First-principles data

| Crystal | Symmetry | System | Functional | Remark | Result | experiment |
|---|---|---|---|---|---|---|
| YHfPtPd | No. 216 | - | HSE06 hybrid DFT | - | electronic density of states near the Fermi level (within about 0.2 eV) 0.615 states/eV per atom; avg. Fermi velocity vF 5.743 10⁵ m/s; elastic stiffness c11 192.2 GPa; elastic stiffness c12 106.6 GPa; elastic stiffness c44 -240.2 GPa | - |
| IrAl7 | No. 65 | - | BEEF-vdW | - | volume per atom 15 Å^3/atom | - |
| Ta3Nb3As3Sb2P | No. 5 | - | r2SCAN meta-GGA | - | highest zone-center phonon frequency of the computed cell 347.7 cm-1; enthalpy of mixing ΔH_mix from the Imm2 end members TaNbAsP and TaNbAsSb 39.77 meV atom⁻¹ | - |
| Zr5VC6 | P-3m1 | - | r2SCAN meta-GGA | - | heat of formation -0.9 eV atom⁻¹ | - |
| Hf2MoRu | No. 123 | - | DFT-LDA | - | heat of formation -0.4 eV atom⁻¹ | - |
| SrCu2O2 | I41/amd | +2% uniaxial strain along [001], other dimensions held | r2SCAN meta-GGA | - | calculated band gap 2.1 eV | SrCu2O2 (I41/amd): band gap = 3.2 eV (p-type) |
| LaPtNAs | No. 129 | - | r2SCAN+SOC | doubtful: it includes the strain energy of another functional's geometry | heat of formation -0.9 eV atom⁻¹ | - |
| CsRbZnTe | No. 216 | - | TASK | - | electron band mass 0.44 m₀ | - |
| KHgF | No. 129 | - | HSE06 hybrid DFT | doubtful: it relaxed to a cell whose proportions differ from the given one's by over 8% | calculated band gap 1.9 eV | - |
| CaGe2O5 | No. 2 | - | PET-OMat-S (machine-learned potential) | without LO-TO splitting | highest-frequency Γ mode without LO–TO splitting 807 cm-1 | - |
| SrZrSO6 | No. 149 | - | HSE06 hybrid DFT | - | calculated band gap 4.0 eV | - |
| Ti7TaC4 | No. 160 | - | DFT-LDA | - | electronic density of states near the Fermi level (within about 0.4 eV) 0.564 states/eV per atom | - |